Crystal	Symmetry	Method	La–neighbour distance averaged over the 16 closest atoms [angstrom]
SrLaPd4As4	No. 65	GGA-PBEsol	3.327